| crystal | space group | system | method | result |
|---|---|---|---|---|
| Fe5Ga | C2/m | uniaxial [010] strain of +1.6% | PET-OMat-S (machine-learned potential) | ΔE vs. the undeformed cell 1.755 meV/atom; σ (uniaxial, tension positive) 2.971 GPa |
| Ge3Si6Sn | R3m | ε_biax = -1.2% in the (0001) plane | r2SCAN+SOC | ΔE vs. the undeformed cell 3.985 meV/atom; mean in-plane stress σ∥ (positive = tensile) -2.411 GPa |